{"compound": "(112̄0)-oriented alpha-Hf surface", "system": "6.4 Å thin film", "method": "PET-OMat-S (machine-learned potential)", "surface energy [J/m2]": 1.84}
{"compound": "(010)-oriented Ta₂O₅ surface", "space_group": "Pmmn", "system": "6.6 Å thin film", "method": "PET-MAD-S 1.6 (machine-learned potential)", "surface energy [J/m2]": 0.81}
{"compound": "(112̄0)-oriented PbSi₅ surface", "space_group": "P3m1", "system": "8.0 Å thin film", "method": "LDA", "remark": "doubtful: it includes the strain energy of another functional's geometry", "surface energy [J/m2]": 1.16}
{"compound": "Nb4CN2", "space_group": "I4/mmm", "system": "(100) surface, 8.9 Å film", "method": "PBE", "surface energy [J/m2]": 1.61}
{"compound": "(112̄0)-oriented TaVC surface", "space_group": "P3m1", "system": "6.1 Å thin film", "method": "r2SCAN", "remark": "doubtful: it includes the strain energy of another functional's geometry", "surface energy [J/m2]": 3.58}
{"compound": "(112̄0)-oriented InGaSb₂ surface", "space_group": "P3m1", "system": "8.9 Å thin film", "method": "WC", "remark": "doubtful: it includes the strain energy of another functional's geometry", "surface energy [J/m2]": 0.41}
{"compound": "(001)-oriented FeB surface", "space_group": "Pnma", "system": "7.9 Å thin film", "method": "LDA", "surface energy [J/m2]": 3.67}
{"compound": "(112̄0)-oriented CuInO₂ surface", "space_group": "P3m1", "system": "3.4 Å thin film", "method": "PBE", "surface energy [J/m2]": 0.59}